Calculated properties

Within r2SCAN, MgCdSnO₄ (magnesium cadmium tin oxide) in Imma is found to have a field gradient Vzz (Sn) of -11.6 ×10²¹ V/m² and a field gradient's asymmetry (Sn) of 0.69. Within r2SCAN, intermetallic Hf₆RhAl₂ in P-62m is found to have a permittivity at 633 nm (ε1) of 5.3 and a permittivity at 633 nm (ε2) of 19.